{"formula": "Zr-Mn-Sn compound ZrMn6Sn6", "sg": "P6/mmm, no. 191", "case": "substitutional In on the Sn site (InSn) (site 2 of 3), sublattice concentration 1/18", "xc": "PBEsol", "ΔE_sub [eV]": 0.35}